First-principles data

## SrIn4 in C2/m, r2SCAN-relaxed structure, b < c < a
r²SCAN + Boltzmann transport with a constant relaxation time results
remark: this method missed its lab check on Hall coefficients for a constant mean free path; the mean Hall coefficient's sign depends on the scattering that is assumed; so anisotropic that a polycrystal's value can lie far from the mean
ordinary Hall effect (OHE) coefficient averaged over orientations at 295 K (weak field, negative for electrons): 3.22 ×10⁻¹⁰ m³/C

## bare Cu(111) slab, Cl atom (bonded to Ga) of intact adsorbed GaCl, 1.14 nm⁻² coverage
r²SCAN+rVV10 results
bond distance R(Cl–Ga): 2.12 Å
perpendicular height above the outermost heavy atom of the adsorbate-free substrate: 4.0 Å

## gaseous TaCl(OEt)⁺, triplet, cation of: chloro(ethoxo)tantalum
B2GP-PLYP-D3(BJ)//ωB97X-D3(BJ) results
remark: the singlet is spin-contaminated, so the true gap is probably about twice this; a ground state's spin is unsure
singlet energy relative to the triplet (without ZPE): 0.12 eV

## PH3 adsorbed on θ-TaN(0001) whose next N layer is fully replaced by NH, adsorbed without dissociation, 1.12/nm²
r²SCAN+rVV10 results
remark: not checked against measurements; an idealized termination
ΔE_ads (negative means binding): -0.22 eV

## near-interfacial V_O in an amorphous HfO2/InGaZnO4 bilayer, both layers amorphous, a-InGaZnO4 side, 0.9 Å from interface 2, local coordination 2 Ga + 1 Hf, Fermi level at the valence band maximum of a-InGaZnO4, O2 molecule reference
HSE results
remark: one site in one model; a nearby site is lower; a lower state of another sort isn't counted; a lower structure may be missing; not checked against measurements
E_f (q = +2): -2.59 eV

## gas-phase dissociation ZnCl(OtBu)⁺ → Zn(OtBu) + Cl⁺
ωB97M-V//ωB97X-D3(BJ) results
remark: not checked against measurements
dissociation energy at 0 K: 8.28 eV

## Ge-doped monoclinic HfO2 (P21/c) with 25% of cation sites substituted, 0 GPa, Hf24Ge8O64 quasirandom supercell, single configuration
HSE results
remark: not checked against measurements; the monoclinic phase is strongly distorted
smallest pseudocubic lattice constant: 5.000 Å
b_pc (a_pc ≤ b_pc ≤ c_pc): 5.024 Å
longest edge of the pseudocubic cell: 5.368 Å

## O(2×2)/Ru(0001) surface with hcp-site O at 1/4 ML coverage, surface Ru atom (bonded to H and 9 Ru; 1.2 Å below the adsorbate-free surface's top heavy atom) beside reacted AlH3(NMe3) (split into C3H11AlN (on O and Ru) and H (on Ru)), 0.99 nm⁻² coverage
PBEsol ΔSCF on r²SCAN+rVV10 geometries results
remark: its lab check passed, but had no case like this; other products may be lower
Ru 3d5/2 BE (vs. E_F, one-point calibration to experiment): 279.52 eV
binding energy offset of the ruthenium 3d5/2 photoemission peak from the substrate's own peak: -0.47 eV

## amorphous WO3 with 4.1 OH per nm² (a model of tungsten's native oxide) versus amorphous HfO2 with 6.7 OH per nm², initial uptake of tetrakis(tert-butoxo)hafnium with no inhibitor, precursor at 10 Pa
transition-state theory on optB88-vdW//r²SCAN+rVV10 (no better than guessing on published processes) results
remark: r2SCAN+rVV10 missed its lab check on sticking probabilities; first steps on ideal surfaces, not a film's selectivity; one patch of a glass that a learned potential made; this approach missed its lab check on selectivity; uptake on oxidised W may be too high
log₁₀(r(oxidised W)/r(HfO2)), T = 150 °C: 0.0
log₁₀(r(oxidised W)/r(HfO2)), T = 250 °C: 0.0
log₁₀(r(oxidised W)/r(HfO2)), T = 350 °C: 0.0

## the reaction Al(CH3)* → Al* + CH3* on Al/Sc-terminated Al3Sc(111) precovered with 13.8 Al per nm², 1.16 nm² cell
harmonic transition-state theory on optB88-vdW//rev-vdW-DF2 results
remark: the same calculation in rev-vdW-DF2 missed its lab check on clean surfaces' barriers
log10(k_1/s⁻¹), forward step, T = 200 °C: 2.9
log10(k_1/s⁻¹), forward step, T = 300 °C: 4.5
log10(k_1/s⁻¹), forward step, T = 400 °C: 5.6
base-10 logarithm of the per-site reverse rate constant in s⁻¹ at 300 °C and unit coverages: 8.2

## (111) surface of iridium with 25% of its fcc hollows occupied by oxygen in a 2×2 superstructure, surface Ir atom (bonded to 9 Ir, and to Cl of the adsorbate; 1.2 Å below the adsorbate-free surface's top heavy atom; one of 2 alike) beside intact adsorbed BCl3, 0.98 nm⁻² coverage
r²SCAN+rVV10 results
remark: partly dissociated, with a bond stretched by over 18%; a bond of the surface opens
min. Ir-Ir bond distance: 2.67 Å
upper end of the Ir–Ir bond-length range: 2.76 Å
Ir–Cl(ads) bond length: 2.38 Å

## Si in Fd-3m, ordered substitutional alloy with Ti occupying 1/16 of the Si sites, Si15Ti (F-43m), uncharged cell, stretched in the [111] direction with all other strains free to relax
r²SCAN results
σ_true at 15% tensile strain: 17.0 GPa
σ_true at 17.5% tensile strain: 18.1 GPa
σ_true at 18.4% tensile strain: 18.1 GPa
σ_true at 20% tensile strain: 17.9 GPa
σ_true at 22.5% tensile strain: 16.2 GPa

## adsorbate-free Si(001)-(2×1) with one Ge atom immediately below the reaction site, reaction Si2H6(g) → Si2H5* + H* (dissociative adsorption) at the two atoms of one dimer (bare Si and bare Si), cell cross-section 2.36 nm² parallel to the surface
RPBE//r²SCAN+rVV10 results
remark: not checked against measurements
precursor-state adsorption energy before reaction (negative = bound): 0.14 eV
reaction energy from separated reactants to product: -1.61 eV

## amorphous indium gallium zinc oxide with an atomic ratio of In:Ga:Zn = 1:3:2, O atom (bonded to 3 Ga; 2.78 Å from the defect) at an O vacancy holding one H (charge +1; as H on metal; the missing O was bonded to 2 Ga and 1 Zn; nearest metals Ga at 2.0 Å, Ga at 2.0 Å, Zn at 2.9 Å, Ga at 3.2 Å and Ga at 3.3 Å)
r²SCAN results
remark: not checked against measurements; a learned potential made the glass; without the cell's charged background, about 0.2 eV higher per unit of positive charge; with the core hole its sign may differ
initial-state O 1s core-level binding energy shift relative to the O average in the defect-free film: 0.81 eV
initial-state chemical shift of the O 1s XPS binding energy from the same atom's defect-free value: 0.27 eV

## the gas-phase dissociative electron attachment e⁻ + SiCl3(OSiMe3) → SiCl2(OSiMe3)⁻ + Cl
r²SCAN-D4//ωB97X-D3(BJ) results
remark: not checked against measurements
reaction threshold energy from thermochemistry at 0 K: 2.39 eV

## freestanding (101)-oriented Hf0.5Zr0.5O2 thin film 8 cation layers thick, cut from the ferroelectric orthorhombic Pca2_1 phase, polar axis [001], Hf planes alternating with Zr planes, adsorbed F⁻ (positive face) and F on O sites (negative face), each at a coverage of 2 per 37 Å²
LDA on r²SCAN+rVV10 geometries results
remark: not checked against measurements; it may have no barrier to the lower form; only metastable
vacuum level of the positively polarized surface relative to the negatively polarized surface: -1.07 eV